Simulation summary

BaHfS3 (space group P63/mmc) | DFT (PBE) | V/N 25.7 Å³/atom
Sn₃CuO₄ (space group P4mm, no. 99), -1.6% isotropic strain within the (001) plane | r²SCAN+D3(BJ) | V/N 16.0 Å³/atom